formula & space group & case & method & remark & result \\
\hline
interstitial O at the asymmetric 52.2° grain boundary (3 -4 0)/(2 -11 10) (Σ75) in CsCl-type NiAl & - & site ranked 128 of 141 from the most stable by a learned potential, 0.81 solute atoms per nm² & RPBE & not checked against measurements; counted from an added atom in the bulk, though it's lower there on a host's site; may depend on the cell's size & segregation energy from an interstitial site in bulk NiAl (negative if bound) -0.12 eV \\
alpha-quartz SiO2 & P3221 & Ge on Si's site next to interstitial Li, charge 0, spin 1/2, about C1 symmetry, nucleus: O with 1 Si at 1.61 Å, 1 Li at 1.83 Å and 1 Ge at 2.01 Å, 2.01 Å from the atom with the most spin & PBEsol on HSE06 geometries & this charge is never the stable one & Fermi contact hyperfine coupling a_iso of ¹⁷O -144 MHz; anisotropic ¹⁷O hyperfine coupling constant b (A∥ = a + 2b) -30.2 MHz; ¹⁷O C_Q -3.34 MHz; spin density integrated over the atom's Voronoi cell 0.194 electrons \\
solid Mg4(OiPr)4(Me)4 & - & molecular crystal, SG P2/c, 2 f.u./primitive cell & PBE0-D4//rev-vdW-DF2 & the same calculation in rev-vdW-DF2 missed its lab check on differences between like compounds; melting and decomposition are ignored; this method overstates metal-organics' vapor pressures, on average over tenfold & log10 of the 25 °C saturation vapor pressure in Pa -2.3; log10 of the 125 °C saturation vapor pressure in Pa 2.8; log10 of the 175 °C saturation vapor pressure in Pa 4.5; log10 of the 225 °C saturation vapor pressure in Pa 5.9; sublimation temperature at 1 Torr vapor pressure 380 K \\
reaction Si₃H₈* → SiH₃SiHSiH₃* + H* on Ni-terminated δ-Ni₂Si(100) (axes b < a < c) precovered with 5.7 CO per nm² & - & surface cell area 1.05 nm² & harmonic transition-state theory on rev-vdW-DF2 & this method missed its lab check on clean surfaces' barriers; the layer rearranges into a higher form than its reference, and a lower one may exist; an adsorbate has partly split & log10 of the reverse rate constant in s⁻¹ at 300 °C, per site at unit coverages 6.0 \\
As₂Se₃ & #12 & K_As, 4i lattice site bonded to 3 Se, mean bond length 2.47 Å, formation energies referenced to the elements in their standard phases & HSE06 & not checked against measurements & formation energy (E_F = E_g/2) -1.38 eV; lowest-formation-energy charge state at midgap -2 e; ΔE_f(q = 0) with the Fermi energy at the VBM -0.93 eV; ΔE_f(q = -2) with the Fermi energy at the VBM -0.36 eV \\
monoclinic O₂Zr & - & Al_Zr–Cl_O center, lowest-energy configuration for each charge state & DD-r2SCAN & the supercell may bias an open shell's anisotropy; unreliable, as a carrier is only weakly bound; not checked against measurements & lowest principal value of the force dipole tensor at defect charge q = -1, Fermi level at the top of the valence band (positive when it dilates the crystal) -2.5 eV; P_2 (principal elastic dipole components ordered P_1 ≤ P_2 ≤ P_3, positive = expansive), q = -1, E_F = E_VBM 8.9 eV; largest principal elastic dipole component, q = -1, Fermi level referenced to and set at the VBM (positive sign for lattice dilation) 15.2 eV \\
a-GaZnO (Ga:Zn = 1:5) & - & O atom (bonded to 4 Zn; 3.37 Å from the defect) at an O vacancy (charge +2; the missing O was bonded to 4 Zn; nearest metals Zn at 2.1 Å, Zn at 2.4 Å, Zn at 2.5 Å, Zn at 2.5 Å and Zn at 3.0 Å) & HSE06 on r2SCAN geometries & such values missed their lab check; a learned potential made the glass & NQCC C_Q for ¹⁷O 1.51 MHz \\
Al & #225 & Cu-Ti complex formed by replacing two Al atoms with one Cu and one Ti, 108-atom host supercell & RPBE on rescaled r2SCAN geometries & not checked against measurements; may not be converged with the k-mesh; only an order of magnitude, with no vibrational entropy & log₁₀ K_pair at 100 °C (dilute-limit equilibrium ratio of pair concentration to the product of isolated-solute concentrations, all per host atom) 1.8; log₁₀ K_pair at 400 °C (dilute-limit equilibrium ratio of pair concentration to the product of isolated-solute concentrations, all per host atom) 1.7 \\
a shorted capacitor of polar (Pca21) Hf0.5Zr0.5O2 (001) between Si-ended CoSi2(001) electrodes & - & 8 cation planes thick, ordered alloy, fluorite-type CoSi2 strained to fit the film, abrupt single-domain model, polarization counted from cubic fluorite, with 1/2 O removed and 1/2 N added for each outermost cation at its top interface, polarized away from the top interface & r2SCAN+rVV10 & not checked against measurements; the electrode is strained by up to 5.1% & electron barrier shift ΔΦ_e at the upper interface (nonstoichiometric minus stoichiometric) -0.03 eV \\
a-InGaZnO₄ (6.9 OH/nm²) & - & band of the O-H stretch of weakly hydrogen-bonded OH bonded to Ga and In (one mode per cell) at the reacting site before the step O-Si(SiCl3)Cl2* + H2O → O-Si(SiCl3)Cl(OH)* + HCl (earlier: Si2Cl6 binds at O-H and loses Cl as HCl; SiCl3 = trichlorosilyl), cell area 1.2 nm² & rev-vdW-DF2 & such values missed their lab check in r2SCAN+rVV10; one small patch, and a learned potential made the glass & harmonic vibrational frequency 3583 1/cm \\
the aqueous cleavage of the Si-Ge bond of Si(OH)F2-GeH3 (a cluster model of SiGe) by HF2⁻ & - & 3 further explicit waters, etchant at 1 mol/L, associative path & PBE0-D3(BJ)/SMD//B3LYP-D4 & this method missed its lab check & Gibbs free energy of INT4 relative to the separated reactants (bond broken, new group on the centre) at 25 °C 6.6 kJ mol⁻¹; ΔG_PC relative to isolated reactants (T = 25 °C) -100.1 kJ mol⁻¹ \\
stepped Ag(100) surface with a single Mo adatom at a close-packed step & - & - & r2SCAN+rVV10 & this method missed its lab check on barriers; the adatom is metastable, as it's lower once it enters or rearranges the surface & terrace migration energy for hopping, upper terrace 0.448 eV; ledge diffusion barrier, hopping at the foot of the step 0.294 eV; step-edge crossing barrier for a downward hop, referenced to the adatom at the upper edge 0.696 eV; E_ES (hopping), descent saddle relative to terrace saddle 0.314 eV; energy barrier for an adatom at the upper step edge to descend by exchange with a step-edge atom 0.439 eV; ESB for descent by exchange (descent transition state relative to terrace transition state) 0.057 eV \\
gaseous NEt & - & name: ethylnitrene & binary-encounter-Bethe (BEB) theory on G0W0 levels//ωB97X-D3(BJ) & not checked against measurements & rate coefficient for ionization by electron impact (Maxwell–Boltzmann distribution, k_BT_e = 2 eV) 9.2e-17 m³/s; rate coefficient for ionization by electron impact (Maxwell–Boltzmann distribution, k_BT_e = 3 eV) 9.6e-16 m³/s; rate coefficient for ionization by electron impact (Maxwell–Boltzmann distribution, k_BT_e = 5 eV) 7.7e-15 m³/s; rate coefficient for ionization by electron impact (Maxwell–Boltzmann distribution, k_BT_e = 10 eV) 4.6e-14 m³/s \\
amorphous In-Ga-Zn oxide (In:Ga:Zn = 3:2:1) & - & Ga atom (bonded to 4 O; to 5 O without the defect; 3.74 Å from the defect) at an O vacancy (charge +2; the missing O was bonded to 3 In and 1 Ga; nearest metals In at 2.3 Å, In at 2.4 Å, Ga at 2.4 Å, In at 2.5 Å and Ga at 3.7 Å) & r2SCAN & such values missed their lab check; a learned potential made the glass & nuclear quadrupole coupling constant C_Q of ⁷¹Ga -29.0 MHz; asymmetry parameter η of the electric field gradient tensor 0.79 \\
gaseous SnCpCl3 & - & name: trichloro(cyclopentadienyl)tin & G0W0@ωB97X-D3(BJ)//ωB97X-D3(BJ) & not checked against measurements & binding energy of occupied level 2, counted from the highest, with levels of like energy grouped 10.3 eV; binding energy of occupied level 3, counted from the highest, with levels of like energy grouped 11.8 eV; binding energy of occupied level 4, counted from the highest, with levels of like energy grouped 12.2 eV; binding energy of occupied level 5, counted from the highest, with levels of like energy grouped 13.3 eV; binding energy of occupied level 6, counted from the highest, with levels of like energy grouped 13.6 eV; binding energy of occupied level 7, counted from the highest, with levels of like energy grouped 13.7 eV \\
amorphous Ga₂O₃ (a-Ga₂O₃) & - & Ga atom (bonded to 4 O at 1.83 to 1.87 Å) (the lower in coupling of 2 such), defect-free, melt-quenched sample 6 & r2SCAN & such values missed their lab check; a learned potential made the glass & nuclear quadrupole coupling constant C_Q of ⁷¹Ga -13.5 MHz; asymmetry parameter η of the electric field gradient tensor 0.80 \\